amorphous ternary oxide containing indium and zinc in a mole ratio of 5 to 1, O atom (neighbours In at 2.10 Å (which has 5 O), In at 2.16 Å (6 O), In at 2.23 Å (6 O), In at 2.38 Å (6 O)), quenched sample #7, defects: none, rearranged to lower energy, broadening: 1 eV, energy calibration: measured ZnO peak by r2SCAN with a full core hole (remark: such values missed their lab check; a learned potential made the glass) → onset of the O K-edge absorption (where the cross-section reaches 0.25 Mb) 531.36 eV, centroid of the O K-edge absorption (over 528 to 548 eV) 538.22 eV, peak energy of the O K-edge absorption (1st of 3 peaks) 533.2 eV, peak energy of the O K-edge absorption (2nd of 3 peaks) 535.9 eV, peak energy of the O K-edge absorption (3rd of 3 peaks) 539.7 eV
pyridine adsorbed on α-cristobalite SiO2(101) with 4.9 Si-H per nm², adsorbed without dissociation, 0.61/nm² by r2SCAN+rVV10 (remark: not checked against measurements) → adsorption energy (negative if bound) -0.35 eV
Rh(hfac)(CO)₂* → Rh(CF₃C(O)CC(CF₃)O)(CO)₂* + H* on Rh(211) with 5.6 CH₃ nm⁻² preadsorbed, 1.78 nm² cell, hfac: hexafluoroacetylacetonate by rev-vdW-DF2 (remark: this method missed its lab check on clean surfaces' barriers) → activation barrier from the adsorbed reactant 1.00 eV, energy of the transition state relative to the gas-phase reactant -0.87 eV, energy of the transition state less that on the clean surface, both relative to the gas 1.76 eV
amorphous Si₃N₄ functionalized with NH₂ (4.3/nm²) and NH (4.3/nm²), etch step (*N)SiF3 + H2O(g) → *NH + SiF3(OH)(g) (H2O breaking the last Si-N back bond; once the site has reacted with 2 HF), Si center with bond distances of 1.58, 1.58 and 1.58 Å to F and 1.67 Å to N before reaction, 1.67 Å bond cleaved, 1.16 nm² simulation cell by r2SCAN+rVV10 (remark: one patch of a glass that a learned potential made; one site of one small amorphous model; the surface is metastable, as it has a lower form) → highest occupied level of the slab (before the step, relative to vacuum) -5.13 eV, lowest unoccupied level of the slab (before the step, relative to vacuum) -1.17 eV
(Zn, Zr) co-doped layered hexagonal AlN with 16.7% Zn and 16.7% Zr on the cation sites, layers held flat, εxx = εyy = -1% referred to the wurtzite phase's (0001) plane, one SQS realization, Al₃₂Zn₈Zr₈N₄₈ by r2SCAN+rVV10 (remark: not checked against measurements) → lattice constant a 3.188 Å, lattice constant c 4.713 Å
amorphous Al₂O₃ bearing 7.2 OH groups per square nanometer, C atom (bonded to O and 2 C; one of 2 alike) of intact adsorbed 2,2,6,6-tetramethyl-3,5-heptanedione (enol), surface concentration Γ = 0.45 nm⁻² by HSE06 ΔSCF on r2SCAN+rVV10 geometries (remark: its lab check passed, but had no case like this; one small patch, and a learned potential made the glass; the surface is metastable, as it has a lower form; less sure, as electrons probably drifted into a level that the hole pulls down) → core-level C 1s binding energy (from the vacuum level of the adsorbate-free surface, calibrated to one measured line) 292.85 eV
NbOI₂-structured monolayer NbOBr₂, +2% uniaxial strain, metal-oxygen chain axis, other axis fixed, relaxed from polar start by HSE06 on r2SCAN+rVV10 geometries (remark: not checked against measurements) → calculated band gap 2.0 eV
rock salt AlN with Ca on 2.08% of the cation sites and O on 2.08% of the anion sites, stress-free, one quasi-random Al47CaN47O cell by PBEsol (remark: the same calculation in r2SCAN+rVV10 missed its lab check) → energy relative to the wurtzite phase 217.8 meV per formula unit
bilayer of GaSe-type GaInS2 (S-In-Ga-S from the bottom) on GaSe-type GaInS2 (S-Ga-In-S from the bottom) sliding from AbbA BaaB to AbbA CbbC stacking, stacking listed bottom to top, anions in uppercase by optB86b-vdW (remark: not checked against measurements; this method probably binds layers somewhat too strongly) → interlayer binding energy (in AbbA BaaB stacking) 19.18 meV/Å², sliding barrier (out of AbbA BaaB stacking) 15.26 meV per unit cell, sliding barrier per area (out of AbbA BaaB stacking) 1.271 meV/Å², sliding barrier (out of AbbA CbbC stacking) 13.68 meV per unit cell
Mo(110) with a terrace F density of 8.0 per nm², etch step *MoF5 + *F → MoF6(g) (the Mo is an adatom, and takes F from the terrace), surface unit cell of 1.12 nm² by rev-vdW-DF2//r2SCAN+rVV10 (remark: not checked against measurements; a higher saddle may lie on the way; a lower path may exist; the product is barely a minimum; the saddle may be that of another motion) → reverse barrier (from the adsorbed products) 0.01 eV
iridium in Fm3̄m, indium atoms randomly occupying iridium lattice sites, defect-to-lattice-site ratio 2.9:100 by PBEsol → typical distance from In to the nearest In 4.53 Å, typical distance from In to the nearest Ir 2.73 Å, typical distance from Ir to the nearest Ir 2.69 Å
amorphous In-Ga-Zn oxide (In:Ga:Zn = 2:1:3), In atom (bonded to 5 O; 3.19 Å from the defect) at an O vacancy (charge +2; the missing O was bonded to 2 In and 1 Zn; nearest metals Zn at 2.3 Å, In at 2.3 Å, In at 2.8 Å, In at 3.1 Å and In at 3.2 Å) by r2SCAN (remark: not checked against measurements; a learned potential made the glass; without the cell's charged background, about 0.2 eV higher per unit of positive charge; with the core hole its sign may differ) → initial-state In 1s binding-energy shift (relative to its element's mean in the defect-free film) 0.42 eV, initial-state In 1s binding-energy shift (relative to the same atom without the defect) 0.12 eV